CaZrSi2 (space group Amm2), +1% biaxial strain in the (001) plane
functional: PET-OMat-S (machine-learned potential)
average volume per atom: 20.5 Å³/atom

B3As2Sb (space group Imm2)
functional: PET-MAD-S 1.6 (machine-learned potential)
average volume per atom: 15.1 Å³/atom